We ran DFT-r2SCAN on cubic AuPt₅S₈ in F4̄3m, No. 216 and found that its atomic volume is 18.5 A^3/atom.
When AgIn3P2Se2 in P-4m2 is calculated with r2SCAN+rVV10, the E_form is -0.42 eV per atom.
When La6Rh3Pd in P21/m is calculated with r2SCAN+rVV10, the elongation of the equilibrium crystal shape is 1.09, the flatness of the equilibrium crystal habit is 1.241, the largest {hkl} Wulff area fraction is 23 %, the average surface energy γ_avg of the Wulff particle is 0.89 J/m^2, the formation energy of a 5-nanometer particle is -0.436 eV per atom and the Wulff crystal sphericity is 0.92.
When MgZn3S4 in Pmn21 is calculated with DFT-r2SCAN, the shallow-donor binding energy in the hydrogenic effective-mass approximation is 54.1 meV, the orbit radius of a donor electron in the hydrogenic model is 16.9 Å and the effective static dielectric constant seen by a point charge is 7.9.
We ran RPBE on the (112̄2) trigonal OTi₃ surface in P3̄1c, No. 163 and found that its DFT (RPBE) adsorption energy for H* is -1.13 eV.
When the (2 1 1) cubic Au₆Ba₁₂Pt surface in Im3̄, No. 204 is calculated with DFT-r2SCAN (remark: perhaps lowered by a distortion), the surface formation energy is 0.30 J/m^2.
We ran DFT-HSE06 on orthorhombic Ca₃PbTe₄ in Cmmm, No. 65 and found that its computed band-gap energy is 2.70 eV.
We ran DFT-r2SCAN on tetragonal CaLa₂Sb₂ in I4/mmm, No. 139 and found that its average energy of a set of vacancies is 1.03 eV.
When the (101̄0) hexagonal Hf₆NiSb₂ surface in P6̄2m, No. 189 (without spin polarization) is calculated with DFT-PBEsol, the surface formation energy is 1.81 J/m^2.
When tetragonal Bi₃In₂K in P4̄2₁m, No. 113 is calculated with r2SCAN+rVV10, the E_form is -0.21 eV per atom.
When a Naᵢ center in monoclinic IrO₄Sc in P2₁/c, No. 14 is calculated with DFT-r2SCAN, the ΔV on adding one Na atom is 8.9 Å3 and the change in the cell's net magnetic moment due to a single sodium interstitial is 0.99 μB.
When the (101̄2) trigonal Al₂Ge₂La surface in P3̄m1, No. 164 is calculated with DFT-r2SCAN, the work function Φ is 4.00 eV.
We ran the study of doping limits (r2SCAN, against HSE06's band edges) on Na4Ge2Te5 in P-1 and found that its E_CBM − E_pin for n-type doping is 0.034 eV.
When rhombohedral Ni₁₆Y₂Zn in R3m, No. 160 is calculated with DFT-r2SCAN, the maximum local moment m_max is 0.56 μB, the magnetisation μ_0M is 0.36 T, the magnitude of the spin polarisation P at the Fermi energy is 70 % and the energy gain of the FM state over the most stable alternative spin configuration is 29 meV per magnetic atom.
We ran r2SCAN+rVV10 on monoclinic AlCuP₂S₆ in C2, No. 5 and found that its ρ_calc is 2.99 g/cm3, its energy relative to competing phases is 20 meV atom⁻¹ and its E_coh per atom is 3.87 eV per atom.
We ran DFT-r2SCAN on monoclinic C₂NY₆ in C2/m, No. 12 and found that its net magnetization is 0.11 Bohr magnetons per atom.
When rhombohedral Pt₂Se₃ in R3̄m, No. 166 is calculated with r2SCAN+rVV10, the atomic volume is 20.2 A^3/atom.
We ran DFT-HSE06 on mullite-type Bi₂Fe₄O₉ and found that its computed smallest direct gap is 3.60 eV. As measured, Bi2Fe4O9 (Pbam) has a smallest direct gap of 2.8 eV (film, optical).
We ran RPBE on the (3 3 1) L21 AlCo₂Fe surface and found that its surface formation energy is 2.35 J/m^2.
We ran r2SCAN+rVV10 on monoclinic P₄S₆ in P2₁/m, No. 11 and found that its shear modulus is 7 GPa and its elastic modulus (E) is 18 GPa.
We ran PBE0 on rhombohedral HfMgO₃ in R3c, No. 161 and found that its atomic volume is 11.4 A^3/atom.
When orthorhombic SeSi₂ in Pmmn, No. 59 is calculated with r2SCAN+D4, the E_exfol is 22.0 meV/Å^2.
We ran DFT-r2SCAN on 4H-SiC in P63mc and found that its E_form is -0.30 eV per atom. In the lab, it shows a formation enthalpy of -66.6 kJ/mol, or -0.345 eV/atom (4H).
We ran DFT-PBEsol on cubic OSc₃Zr in Pm3̄m, No. 221 and found that its atomic volume is 17.8 A^3/atom.